With DFT (LDA), we obtain for a sheet of HfSSe [C2/m] (5 layers) a calculated E_gap of 0.44 eV.